First-principles data

Task: estimate the DFT (r2SCAN) result for ordered Si0.5Sn0.5 (P-6m2) (under 2 GPa).
Answer: cell volume per atom 26.3 Å3/atom

Task: estimate the DFT-PBEsol result for Ba4SnSiSe8 (Pm) (keeping the Ba4SnSiS8 lattice) (remark: doubtful).
Answer: static ε_r 14.5

Task: estimate the DFT (r2SCAN) result for FePt2Ni (P4/mmm).
Answer: cell volume per atom 13.5 Å3/atom

Q: What does rSCAN give for Cd3AlGa2Sb3Te3 (Cm) (remark: doubtful: it includes the strain energy of another functional's geometry)?
A: The mixing energy relative to CdAlSbTe and CdGaSbTe in the R3m structure is 0.963 meV per atom.

Q: What does DFT (r2SCAN) give for rubidium strontium tantalum oxide (RbSr2TaO5) (Immm) (remark: doubtful)?
A: The directionally averaged hole effective mass (harmonic mean) is 2.778 m_0.

Q: What does DFT-PBEsol give for Zr3Rh6Fe2Co (C2/m) (remark: not the ground state)?
A: The density is 10.18 g/cm^3, the mean nearest-neighbour (NN) spacing is 2.668 Å, the a-axis lattice constant is 9.294 Å, the unit cell dimension b is 5.569 Å, the unit-cell parameter c is 6.701 Å and the conventional unit-cell parameter β is 93.33 °.

Q: What does MACE-MPA-0 (machine-learned potential) give for sodium chromium titanium sulfide (NaCrTiS4) (Cm) (under 5 GPa) (remark: without LO-TO splitting)?
A: The highest Γ-point phonon frequency is 378 cm^-1.

Q: What does PBEsol+DMFT give for ordered TiIn0.5Ga0.5 (P4/mmm)?
A: The largest long-lived d-shell local moment in the paramagnetic state is 0.273 Bohr magnetons, the max. instantaneous d moment is 1.653 Bohr magnetons and the ratio of the quasiparticle effective mass to the band mass is 1.310.

Q: What does r2SCAN+SOC give for dimolybdenum nitride (Mo2N) (R-3m) (under 8 GPa)?
A: The calculated VBM–CBM gap is 0.00 eV.
In the lab, Mo2N (phase not stated) at ambient pressure shows a band gap of 0 eV (a metal, no gap).

Task: estimate the DFT (r2SCAN) result for ZrRu2Sn (Fm-3m) (+0.5% biaxial strain in the (001) plane).
Answer: density of states N(E) averaged over approximately E_F ± 0.2 eV 0.086 states/eV per atom, energy difference ΔE with respect to the unstrained lattice 1.023 meV per atom and mean biaxial stress (tension positive) 1.963 GPa

Q: What does DFT (r2SCAN) give for elemental gallium (Ga) (R-3m) (under 1 GPa) (remark: doubtful: two programs disagree under PBEsol)?
A: The unit-cell parameter c is 18.28 Å.

Task: estimate the DFT (r2SCAN) result for calcium zinc sulfide (CaZn4S5) (I-4m2).
Answer: E_form -1.19 eV per atom